Calculated properties

With PBE0, we obtain for BaLaCu2O4 (Pmma) a net magnetic moment of 0.0 μB per atom.
Calculations on orthorhombic TiVSi₄ (Amm2, #38) with r2SCAN yield a bulk modulus of 145 GPa.
Calculations on HfTi7MnB18 (C2) with r2SCAN yield a volume of 9 Å³ per atom.
Calculations on tetragonal Fe₇Co₃Al₁₀ (P4/mmm, #123) with r2SCAN+DMFT at 600 K with a fixed double counting, paramagnetic yield a paramagnet's gap by DMFT of 0.0 eV, a largest instantaneous local moment along one axis by DMFT of 1.87 μB and a paramagnet's largest lasting local moment along one axis by DMFT of 1.08 μB.
Calculations on tetragonal HfTcSb (I4/mmm, #139) with r2SCAN yield a density of 10.86 g/cm³, a cohesive energy of 5.53 eV/atom and a states at Fermi level of 0.508 per eV per atom.
With r2SCAN+U+rVV10, we obtain for monoclinic FeTaO₄ (P2/c, #13) a bulk modulus of 214 GPa.
With r2SCAN+U, we obtain for tetragonal Mn₂O(SO₄) (I4₁/amd, #141) a largest atomic moment of 4.15 μB, a magnetisation of 0.00 T and a lead of parallel spins over the best other order of -64.2 meV per magnetic atom.
Calculations on trigonal CuFePtCr₂Te₄ (P3m1, #156) with r2SCAN yield a volume of 24 Å³ per atom.
Calculations on hexagonal RbLa₂C₆O₆N₆Cl (P6₃/m, #176) with r2SCAN+rVV10 yield a bulk modulus of 64 GPa.
With r2SCAN+rVV10, we obtain for orthorhombic Y₂Sc₂ZrP₃ (Pnma, #62) a net magnetic moment of 0.0 μB per atom.
Calculations on a tetragonal Mo₂MnB₂(301) slab (P4/mbm, #127) with r2SCAN+rVV10 yield a work function of 4.5 eV.
Calculations on CrVO4-type GaPO₄ with r2SCAN yield a bulk modulus of 123 GPa.
With r2SCAN, we obtain for LiCuVO4 (Imma) a formation energy of -2.0 eV per atom.
With PBEsol, we obtain for the (110) surface of MoCo (P21/m) a surface energy of 3.1 J/m².
With r2SCAN0, we obtain for tetragonal Li₂BaCl₄ (I422, #97) a volume of 25 Å³ per atom.
Calculations on tetragonal FeRu₃Os₂Al₄ (P4/mmm, #123) with r2SCAN yield a formation energy of -0.5 eV per atom.